Simulation summary

r2SCANh run on BaSnO2 [Pbcm] finished: calculated minimum direct band gap = 1.41 eV, density = 6.00 g/cc
r2SCAN+rVV10 run on TaNiTe2 [Pmna] finished: E_f = -0.41 eV/atom